DFT results

TiCo in Pm-3m, No. 221 was studied in DFT-PBEsol (remark: not the ground state), where its density of states N(E) averaged over approximately EF ± 0.4 eV equals 1.068 states/eV per atom, its spin polarization around the Fermi energy equals 14.75 %, its max. atomic spin moment ms equals 0.688 μB, its polarization-averaged intraband plasma energy equals 5.511 eV and its product of resistivity and electron mean free path, averaged over directions equals 6.039 10⁻¹⁶ Ω m².

Within PW91, AlSb in I-4m2, No. 119 is found to have a density of states N(E) averaged over approximately EF ± 0.2 eV of 0.398 states/eV per atom and a mean Fermi speed of 11.36 10⁵ m/s.